DFT results

ReSiTa [#46] was studied in r²SCAN, where its magnetization M equals 0.00 Bohr magnetons per atom.